r²SCAN predicts that the (100) surface of Na2ZnV2O7 [P-421m] (ending in NaO over VO) has a surface energy γ of 0.7 J m⁻².